DFT results

When AlGa3N4 in P3m1 (under uniaxial strain of +1.6% in the [0001] direction, other dimensions fixed) is calculated with GLLB-SC, the conduction-band effective mass is 0.22 m_0.
We ran HSE06 hybrid DFT on LuScH4F2 in I4/mmm (on the lattice of LuAlH4F2) and found that its conduction-band effective mass is 0.65 m_0.
When alpha-CF4 in C2/c (at 4 GPa) is calculated with rVV10, the conduction-band effective mass is 0.65 m_0.
We ran r2SCAN meta-GGA on Mg2ZrPbO6 in R3 (+3% biaxial strain in the (0001) plane, other dimensions held) and found that its conduction-band effective mass is 0.55 m_0.
We ran r2SCAN meta-GGA on S (sulphur) in P3221 ((11-20) biaxial strain, ε = +3%) (remark: doubtful) and found that its conduction-band effective mass is 0.74 m_0.
When F6InTl in R-3 is calculated with r2SCAN meta-GGA, the conduction-band effective mass is 0.53 m_0.
We ran DFT (PBEsol) on Cs2HgSnS4 in C2 and found that its conduction-band effective mass is 0.37 m_0.
When HfO4Pt in C2/m is calculated with vdW-DF-cx (remark: doubtful), the conduction-band effective mass is 3.73 m_0.
We ran OFR2 on ZnHfF6 in P-31c and found that its conduction-band effective mass is 0.57 m_0.
We ran PBEsol+D3(BJ) on SbCl5 in P63/mmc (at 1.5 GPa) and found that its conduction-band effective mass is 0.38 m_0.
When ClCs3F5Rh in Cm is calculated with r2SCAN+SOC (remark: doubtful), the conduction-band effective mass is 4.20 m_0.
When C4H4N8 in P21/c is calculated with r2SCAN+D3(BJ), the conduction-band effective mass is 1.66 m_0.
When BiNaO6Zr2 in C2/m is calculated with HSE06 hybrid DFT, the conduction-band effective mass is 1.46 m_0.
We ran rev-vdW-DF2 on Bi2SSe2 in R3m and found that its conduction-band effective mass is 0.16 m_0.
When C2F6Hg2O6S2 in P-1 (at 3 GPa) is calculated with r2SCAN+D3(BJ) (remark: doubtful), the conduction-band effective mass is 5.54 m_0.
We ran DFT-LDA on Mg2Se5TeZn4 in Cm and found that its conduction-band effective mass is 0.10 m_0.
When BiNbO4 (bismuth orthoniobate) in Cmc21 (under uniaxial strain of +2% in the [010] direction, other dimensions fixed) is calculated with r2SCAN meta-GGA (remark: doubtful), the conduction-band effective mass is 1.06 m_0.
We ran DFT (PBEsol) on orthorhombic AgCNS (+2% strain applied along the [001] axis) and found that its conduction-band effective mass is 0.63 m_0.
When Cs2SiZn in Cmcm ((001) biaxial strain, ε = -1%) is calculated with r2SCAN meta-GGA (remark: doubtful), the conduction-band effective mass is 0.49 m_0.
When Ga2Te3 (digallium tritelluride) in I41md (in the unit cell of Al2Te3) is calculated with DFT (PBEsol), the conduction-band effective mass is 0.33 m_0. Measurements on unstrained Ga2Te3 (α, cubic, F-43m) find an electron mass of 0.39 m_e.
We ran DFT (PBEsol) on Li5OP in P4/mmm and found that its conduction-band effective mass is 0.49 m_0.
We ran MS1 on Al2PSb in I-42d (remark: doubtful) and found that its conduction-band effective mass is 0.33 m_0.
When Cu6F8Sr in R-3 is calculated with DFT (PBEsol), the conduction-band effective mass is 1.09 m_0.
When AsB5P2Sb2 in R3m is calculated with r2SCAN meta-GGA (remark: doubtful: the gap is so narrow that the bands may be inverted), the conduction-band effective mass is 0.39 m_0.
When AlGe3H12N in R3m is calculated with HSE06 hybrid DFT (remark: doubtful), the conduction-band effective mass is 1.18 m_0.
We ran HSE06 hybrid DFT on CaO6Y2Zr in R3 (sheared by +6.75% between the [0001] and [11-20] axes) (remark: doubtful) and found that its conduction-band effective mass is 0.59 m_0.
We ran rev-vdW-DF2 on BI3 (boron iodide) in P63/m (at a pressure of 8 GPa) and found that its conduction-band effective mass is 0.61 m_0.
When O14P5Sb3 in P-1 is calculated with r2SCAN meta-GGA (remark: doubtful), the conduction-band effective mass is 3.04 m_0.
When Al2AuCuS4 in I-4 (at a pressure of 2 GPa) is calculated with DFT-LDA, the conduction-band effective mass is 0.18 m_0.
When AsBa2H in P4/nmm is calculated with vdW-DF3-opt2, the conduction-band effective mass is 0.24 m_0.
When C4H4I2ZnN2 in C2/c (in the unit cell of C4H4I2HgN2) is calculated with r2SCAN+D3(BJ), the conduction-band effective mass is 2.88 m_0.
When CaSnTeO6 in P312 (+1% uniaxial strain along [1-100]) is calculated with HSE06 hybrid DFT, the conduction-band effective mass is 0.41 m_0.